First-principles data

Compound  System  Method  Remark  Result
Cu(111) (clean surface)  C atom (bonded to O and Co, and to Cu of the surface; one of 2 alike) of intact adsorbed Co(CO)3(NO), coverage = 1.14/nm2  RPBE ΔSCF on r²SCAN+rVV10 geometries  its lab check passed, but had no case like this  C 1s binding energy (referenced to the Fermi level, calibrated to one measured line) 285.95 eV
surface-hydroxylated m-HfO2(-111) (2.3 OH_t and 2.3 OH_br per nm²)  C atom (bonded to 3 H and B; one of 2 alike) of intact adsorbed BMe3, coverage = 0.76/nm2  r²SCAN ΔSCF on r²SCAN+rVV10 geometries  its lab check passed, but had no case like this  C 1s binding energy (referenced to the vacuum level of the adsorbate-free surface, calibrated to one measured line) 287.92 eV
low-cristobalite SiO2 (101) facet terminated by single silanols at 4.9/nm²  C atom (in C5H7NiO2; bonded to H and 2 C) of the adsorbed product of the step O-H* + Ni(acac)2 → O-Ni(acac)* + Hacac, coverage = 0.61/nm2  HSE06 ΔSCF on r²SCAN+rVV10 geometries  its lab check passed, but had no case like this; the product may have lower forms  C 1s binding energy (referenced to the vacuum level of the adsorbate-free surface, calibrated to one measured line) 290.03 eV
Ru(0001), with a full layer of H in fcc hollows  C atom (in C8H22N2Si; bonded to 3 H and C; C-C 1.52 Å; one of 5 alike) of reacted SiH2(NHtBu)2 (turned into C8H23N2Si (with H from the slab, on Ru)), coverage 0.63 per nm²  r²SCAN ΔSCF on r²SCAN+rVV10 geometries  its lab check passed, but had no case like this; other products may be lower; the hole is probably overscreened in this small cell  C 1s binding energy (referenced to the Fermi level, calibrated to one measured line) 285.35 eV
bare (10-10) face of beta-Si3N4  C atom (bonded to O, and to 2 N of the surface) of intact adsorbed CO, coverage = 0.76/nm2  HSE06 ΔSCF on r²SCAN+rVV10 geometries  its lab check passed, but had no case like this; a bond of the surface opens; less sure, as electrons probably drifted into a level that the hole pulls down  C 1s binding energy (referenced to the vacuum level of the adsorbate-free surface, calibrated to one measured line) 294.18 eV
Mo(110) (clean surface)  C atom (bonded to 2 H, C and P) of intact adsorbed BuPO3H2, coverage = 0.65/nm2  PBEsol ΔSCF on r²SCAN+rVV10 geometries  its lab check passed, but had no case like this; a charge-transfer final state, so the main line may lie higher  C 1s binding energy (referenced to the Fermi level, calibrated to one measured line) 286.06 eV
bare m-ZrO2(-111) surface  C atom (bonded to O and Co, and to O of the surface) of intact adsorbed dicobalt hexacarbonyl tert-butylacetylene, coverage = 0.75/nm2  r²SCAN ΔSCF on r²SCAN+rVV10 geometries  its lab check passed, but had no case like this; at best metastable, as a reacted form is lower; less sure, as electrons probably drifted into a level that the hole pulls down  C 1s binding energy (referenced to the vacuum level of the adsorbate-free surface, calibrated to one measured line) 292.05 eV
hexagonal La2O3(0001) hydroxylated to 10.0 OH groups/nm²  C atom (in C2H5Zn; bonded to 3 H and C) of the adsorbed product of the step O-H* + ZnEt2 → O-ZnEt* + C2H6, coverage = 0.83/nm2  HSE06 ΔSCF on r²SCAN+rVV10 geometries  its lab check passed, but had no case like this; one of several forms of this termination; the surface is metastable, as it has a lower form; the product may have lower forms; a little less sure, as it converged slowly  C 1s binding energy (referenced to the vacuum level of the adsorbate-free surface, calibrated to one measured line) 288.75 eV